Calculated properties

* HfTiIr2Si4 [Pm, no. 6], Vac_Hf⁰, relative to the pure elements, supercell of 32 atoms: PET-MAD-S 1.6 (machine-learned potential) formation energy 1.4 eV
* CaZrIn3Sn3 [P4mm, no. 99], Sn_i⁰, relative to the pure elements, supercell of 32 atoms: PET-OMat-S (machine-learned potential) (remark: doubtful) formation energy 1.7 eV
* ordered ZnS0.6Se0.4 [Cm, no. 8], Se_S⁰ (site 2 of 3), relative to the pure elements, supercell of 30 atoms: PBEsol formation energy 0.3 eV
* ordered W0.5Mo0.5N [Pmc2_1, no. 26], Vac_N⁰ (next to 2 Mo and 4 W), relative to the pure elements, supercell of 32 atoms: optB88-vdW (remark: doubtful: it includes the strain energy of another functional's geometry) formation energy 2.2 eV
* w-boron nitride [P6_3mc, no. 186], H_i⁰, 36-atom simulation cell, N-rich chemical potentials: SevenNet-l3i5 (machine-learned potential) formation energy 1.9 eV
* AlSb2BiTe5 [P3m1, no. 156], Sb_Te⁰ (site 4 of 5), relative to the pure elements, supercell of 36 atoms: rev-vdW-DF2 formation energy 0.2 eV
* SrAg2Si2 [I4/mmm, no. 139], Si_i⁰, relative to the pure elements, supercell of 25 atoms: r2SCAN formation energy 2.9 eV
* In2GaAl2P5 [Cm, no. 8], Al_i⁰, relative to the pure elements, supercell of 30 atoms: LDA (remark: doubtful: it includes the strain energy of another functional's geometry) formation energy 2.4 eV
* BiSb7 [R3m, no. 160], Bi_Sb⁰ (site 3 of 3), 32-atom simulation cell, Sb-rich chemical potentials: PBE+D3(BJ) (remark: doubtful: it includes the strain energy of another functional's geometry) formation energy -0.2 eV
* GaAlO3 [P1, no. 1], Vac_O⁰ (site 3 of 6), relative to the pure elements, supercell of 30 atoms: PBE formation energy 3.6 eV
* B2NP [P3m1, no. 156], Vac_P⁰, relative to the pure elements, supercell of 36 atoms: r2SCAN formation energy 2.8 eV
* TiNbRu2 [Fm-3m, no. 225], Vac_Nb⁰, relative to the pure elements, supercell of 32 atoms: PW91 (remark: doubtful: it includes the strain energy of another functional's geometry) formation energy 0.9 eV
* HfSn2GeO8 [Immm, no. 71], Vac_O⁰ (next to 1 Ge and 2 Sn), relative to the pure elements, supercell of 24 atoms: PBEsol formation energy 4.0 eV
* MgZnTe2 [P3m1], neutral Te-on-Zn antisite, 36-atom cell, from the pure elements: PBE (remark: doubtful: it includes the strain energy of another functional's geometry) formation energy 2.6 eV
* In3AsSb2 [Imm2], neutral In interstitial, under -0.75% of biaxial strain in the (100) plane ({110} on the underlying cubic axes), 30-atom cell, from the pure elements: PBEsol (remark: doubtful) formation energy 1.2 eV
* ordered W0.25Mo0.75 [R-3m, no. 166], Vac_Mo⁰, 32-atom simulation cell, W-rich chemical potentials: r2SCAN (remark: doubtful: it includes the strain energy of another functional's geometry) formation energy 3.0 eV
* Pb7S6Se [C2/m], neutral S vacancy (site 2 of 3), 28-atom cell, from the pure elements: PBE formation energy 2.1 eV
* AlSb [F-43m], neutral Al interstitial, 54-atom cell, Sb-rich: PBE+D3(BJ) formation energy 2.4 eV
* barium titanium oxide [Pm, no. 6], H_i⁰, relative to the pure elements, supercell of 30 atoms: MACE-MPA-0+D3(BJ) (machine-learned potential) formation energy 0.3 eV
* Ge5Si7 [P1, no. 1], Vac_Ge⁰ (site 4 of 5), 24-atom simulation cell, Ge-rich chemical potentials: PBEsol (remark: doubtful) formation energy 2.5 eV
* zinc-blende indium monophosphide [F-43m, no. 216], Li_i⁰, 32-atom simulation cell, P-rich chemical potentials: PET-OMat-S (machine-learned potential) formation energy -0.7 eV
* TiTaSi4 [Amm2, no. 38], Vac_Ti⁰, relative to the pure elements, supercell of 30 atoms: r2SCAN formation energy 2.0 eV
* MoSeTe, neutral Te vacancy in a sheet, 36-atom cell, from the pure elements: MACE-MPA-0 (machine-learned potential) formation energy 1.7 eV
* BeAgGaS3 [P-1], neutral Be-on-Ag antisite, 36-atom cell, from the pure elements: LDA formation energy -0.6 eV
* Sc8InGaAl2N12 [P-1, no. 2], Vac_N⁰ (site 6 of 6), relative to the pure elements, supercell of 24 atoms: SevenNet-0 (machine-learned potential) formation energy 4.1 eV
* antiferrodistortive strontium titanium oxide, Vac_Sr⁰, relative to the pure elements, supercell of 30 atoms: PET-OMat-S+D3(BJ) (machine-learned potential) formation energy 9.1 eV
* Y2Sc2InN5 [C2/m, no. 12], Vac_N⁰ (next to 1 In, 3 Sc and 2 Y), relative to the pure elements, supercell of 30 atoms: PBE formation energy 2.7 eV
* NaPt3B [P6/mmm, no. 191], H_i⁰, relative to the pure elements, supercell of 30 atoms: WC (remark: doubtful: it includes the strain energy of another functional's geometry) formation energy -0.1 eV
* Li2PdAl [F-43m, no. 216], Li_Pd⁰, relative to the pure elements, supercell of 32 atoms: PET-MAD-S 1.6 (machine-learned potential) formation energy 1.8 eV
* Ti2CN [R-3m, no. 166], Vac_Ti⁰, relative to the pure elements, supercell of 28 atoms: rSCAN (remark: doubtful: it includes the strain energy of another functional's geometry) formation energy 5.8 eV
* zinc tin diarsenide [P3m1, no. 156], Vac_Sn⁰, relative to the pure elements, supercell of 36 atoms: PET-OMat-S (machine-learned potential) formation energy 2.8 eV
* CsCl-type ruthenium monoaluminide, Vac_Ru⁰, 32-atom simulation cell, Ru-rich chemical potentials: LDA (remark: doubtful: it includes the strain energy of another functional's geometry) formation energy 1.8 eV